Simulation summary

With PBEsol, we obtain for LuRh2B2 (space group I4/mmm, #139) a calculated density of 10.82 g cm⁻³ and a DOS at EF of 0.35 per eV per atom.

Calculations on Na2MgPb (space group P63/mmc, #194) with r2SCAN yield a calculated density of 4.05 g cm⁻³, an E_coh of 1.92 eV atom⁻¹ and a DOS at EF of 0.016 per eV per atom.

Calculations on AcSbTe4 (space group P4mm) with r²SCAN+D4 yield a calculated density of 7.18 g cm⁻³, an energy relative to competing phases of 90 meV/atom and a DOS at EF of 0.32 per eV per atom.

Calculations on Y(OH)2Br (space group P21/m, #11) with optB86b-vdW yield a calculated density of 4.45 g cm⁻³ and an energy relative to competing phases of -37 meV/atom.

Calculations on ThAsPo (space group P4/nmm, #129) with r²SCAN+rVV10 yield a calculated density of 10.01 g cm⁻³, an E_coh of 5.01 eV atom⁻¹ and a DOS at EF of 0.213 per eV per atom.

Calculations on GeClF (space group P212121) with r²SCAN+rVV10 yield a calculated density of 3.39 g cm⁻³, an energy relative to competing phases of 14 meV/atom and an E_coh of 3.67 eV atom⁻¹.

Calculations on ErGa2 (space group Imma, #74) with r2SCAN yield a calculated density of 8.71 g cm⁻³, an energy relative to competing phases of 33 meV/atom and a DOS at EF of 0.45 per eV per atom.

With PBEsol, we obtain for Cs3SbSe3 (space group P213, #198) a calculated density of 4.31 g cm⁻³.

With LDA, we obtain for SrHgOSe (space group R3m, #160) a calculated density of 6.25 g cm⁻³.

Calculations on BaMg2Sb2 (space group I4/mmm, #139) with r²SCAN+rVV10 yield a calculated density of 4.68 g cm⁻³, an energy relative to competing phases of 37 meV/atom and an E_coh of 3.21 eV atom⁻¹. Experiment gives BaMg2Sb2 (Al2CaSi2 type, P-3m1) a density of 4.47 g/cm³ (X-ray density).

Calculations on La2InAl2Sn (space group Imm2) with r2SCAN yield a calculated density of 5.73 g cm⁻³, an E_coh of 4.10 eV atom⁻¹ and a DOS at EF of 0.341 per eV per atom.

With r2SCAN, we obtain for CaZnGeH (space group P4/nmm, #129) a calculated density of 4.54 g cm⁻³, an energy relative to competing phases of 49 meV/atom, an E_coh of 2.89 eV atom⁻¹ and a DOS at EF of 0.27 per eV per atom.